Al-doped HfO$_{2}$/SiO$_{2}$ gate stack on Si(001), model's only O atom bonded to one Al and one Si in the amorphous SiO2 on the channel's upper face in a stack by PBEsol on HSE06 geometries (remark: atoms' shifts narrowly missed their lab check; one small model of the interface) → initial-state O 1s binding-energy shift (relative to the mean line inside the amorphous SiO2 on the channel's upper face) -0.30 eV
rhombohedral Li$_{2}$AgGe (space group R-3m), r2SCAN-relaxed structure by HSE → Fermi velocity averaged over the Fermi surface 10.3 ×10⁵ m/s
gaseous WH2F2, name: difluorodihydridotungsten by ωB97M-V//ωB97X-D3(BJ) (remark: the singlet is spin-contaminated, so the true gap may differ much; a ground state's spin is unsure) → singlet–triplet splitting ΔE$_{ST}$ (singlet minus triplet, no ZPE) 0.00 eV
InGaZnO$_{4}$ with an amorphous structure, In atom (bonded to 5 O; to 6 O without the defect; 2.73 Å from the defect) at interstitial H (charge +1; as a hydroxyl; nearest metals Ga at 2.5 Å, In at 2.6 Å, In at 2.7 Å, In at 2.9 Å and Ga at 2.9 Å) by r²SCAN (remark: such values missed their lab check, which had only other elements; a learned potential made the glass; includes a lasting rearrangement of the glass) → indium-115 quadrupolar coupling C_Q 113 MHz, quadrupole asymmetry parameter η 0.33
gaseous GeH3(NCO), name: (isocyanato)germane by binary-encounter-Bethe (BEB) theory on Hartree-Fock orbitals with an ωB97M-V threshold (remark: not checked against measurements) → ⟨σ$_{ion}$ v⟩ for Maxwellian electrons at kT_e = 2 eV 1.1e-16 m³/s, ⟨σ$_{ion}$ v⟩ for Maxwellian electrons at kT_e = 3 eV 1.1e-15 m³/s, ⟨σ$_{ion}$ v⟩ for Maxwellian electrons at kT_e = 5 eV 8.4e-15 m³/s, ⟨σ$_{ion}$ v⟩ for Maxwellian electrons at kT_e = 10 eV 5e-14 m³/s
dried amorphous SiO$_{2}$ surface exposing strained Si sites (free OH density 1.4 nm⁻²), reaction SiH3Cl → SiH3* + Cl*, lateral cell area 1.45 nm², under 10 Pa of gas by transition-state theory on rev-vdW-DF2//r²SCAN+rVV10 (remark: this method missed its lab check on sticking probabilities; one patch of a glass that a learned potential made; the slab has a lower form) → log10 of the net turnover frequency in s⁻¹ at 150 °C, neglecting competing reactions -2.6, log10 of the net turnover frequency in s⁻¹ at 250 °C, neglecting competing reactions -2.1, log10 of the net turnover frequency in s⁻¹ at 350 °C, neglecting competing reactions -1.6, log10 of the net turnover frequency in s⁻¹ at 450 °C, neglecting competing reactions -1.3
β-phase Si$_{3}$N$_{4}$(0001) with surface group densities of 6.0 nm⁻² (NH$_{2}$) and 6.0 nm⁻² (NH), reaction N-H* + SiMe3(NEt2) → N-SiMe3* + HNEt2 (first ligand exchange), lateral cell area of 1.50 nm² by HSE06-D3(BJ)//r²SCAN+rVV10 (remark: not checked against measurements; includes a rearrangement after desorption; the by-product is still bonded) → product desorption energy -1.54 eV
a-HfO$_{2}$ (6.7 OH/nm²), reaction C2H3O2* + H2 → AcOH + H* at a full inhibitor layer of acetic acid (bound by AcOH + OH* → C2H3O2* + H2O; 6.7 per nm²), lateral cell area 1.19 nm², under 10 Pa of gas by transition-state theory on HSE06-D3(BJ)//r²SCAN+rVV10 (remark: r2SCAN+rVV10 missed its lab check on layers' densities and losses; an approximate top, which may be no true saddle; an unconfirmed saddle; one patch of a glass that a learned potential made; with estimated vibrations) → Arrhenius activation energy of the surface reaction starting from the adsorbed state at 250 °C 1.96 eV, log10 of the forward rate constant from the adsorbed state (s⁻¹) at 250 °C -7.4, log10(k_−1/s⁻¹) for the reverse step at 250 °C 10.9, log10 of the reactive uptake coefficient at 250 °C -19.9
the reaction Al(CH2CHCH2)(CH3)* → Al(CH3)* + CH2CHCH2* on Al/Ir-terminated IrAl(110) by rev-vdW-DF2 (remark: this method missed its lab check) → activation barrier relative to the adsorbed reactant 0.23 eV
Si–O bond cleavage in Si(OH)$_{3}$-OSi(OH)F$_{2}$ (a cluster model of SiO$_{2}$) by F⁻ in aqueous solution, plus 3 explicit H2O, etchant conc. 1 M, proceeding associatively by ωB97M-V/SMD//B3LYP-D4 (remark: this method missed its lab check) → reactant complex (RC) electronic energy relative to infinitely separated reactants -89.6 kJ mol⁻¹, ΔE‡_el (separated reactants → TS1, Si-F bond formation) -57.8 kJ mol⁻¹, electronic energy of the intermediate (IM, adduct) relative to the separated-reactant asymptote -91.3 kJ mol⁻¹, ΔE(TS2, Si–O cleavage) relative to separated reactants -55.7 kJ mol⁻¹, E$_{elec}$(PC) rel. to isolated reactants -77.2 kJ mol⁻¹
dissociative electron attachment to gas-phase RuO$_{2}$F yielding RuOF⁻ + O by r²SCAN-D4//ωB97X-D3(BJ) (remark: not checked against measurements; a ground state's spin is unsure) → 0 K thermochemical threshold energy 3.21 eV
reaction NbH3Cp2(g) + 4 SiH3N(CH3)2(g) → NbSi2(s) + 2 cyclo[CH(SiH3)CHCHCHCH](g) + 4 CH3NCH2(g) + 13/2 H2(g) by r²SCAN+rVV10//rev-vdW-DF2 (remark: this method missed its lab check, putting depositions too far uphill) → ΔE$_{el}$ for the reaction 6.00 eV, free energy of reaction, ΔG$_{r}$, at 200 °C and a partial pressure of 1 bar for each gas 0.44 eV, free energy of reaction, ΔG$_{r}$, at 300 °C and a partial pressure of 1 bar for each gas -0.53 eV, free energy of reaction, ΔG$_{r}$, at 400 °C and a partial pressure of 1 bar for each gas -1.52 eV
BF$_{3}$ on pristine cubic (bixbyite) Y$_{2}$O$_{3}$(111), molecularly adsorbed at 0.52 per nm² by r²SCAN+rVV10 → net atoms-in-molecules (Bader) charge on the adsorbate -0.08 e, vacuum level shift ΔE$_{vac}$ due to adsorption 0.56 eV
bare W(110), reaction MoCl5 → MoCl4* + Cl* at a full inhibitor layer of trimethoxy(phenyl)silane (bound by SiPh(OMe)3 → SiC9H13O3* + ½ H2; 1.3 per nm²), less one molecule per cell,, 1.48 nm² cell, gas at 10 Pa by transition-state theory on r²SCAN+rVV10 (remark: not checked against measurements; an unconfirmed saddle; other bonds change too; with estimated vibrations) → log10(k_−1/s⁻¹) for the reverse step at 400 °C 11.4
Sc-doped wurtzite GaN with Sc on 25% of cation sites, confined to alternate (0001) planes, variable-cell relaxation to zero stress, Ga$_{36}$Sc$_{12}$N$_{48}$ supercell, single-domain state by r²SCAN (remark: the same calculation in r2SCAN+rVV10 missed its lab check) → d33 piezoelectric coefficient 5.7 pm/V, d31 piezoelectric coefficient -2.4 pm/V, d15 piezoelectric coefficient -3.9 pm/V, effective piezoelectric coefficient d33,f of a clamped film along c 3.82 pm/V
oxygen vacancy near the a-HfO$_{2}$/a-In$_{3}$GaZn$_{2}$O$_{8}$ interface, 1.4 Å into the amorphous HfO2 from interface 2, total charge +1, reaction: H in the O vacancy → the vacancy + H on a nearby anion by HISS (remark: one path at one site in one model; not checked against measurements) → forward energy barrier 1.43 eV, back-reaction barrier, E$_{b}$,rev 1.03 eV, ΔE = E$_{final}$ − E$_{initial}$ 0.40 eV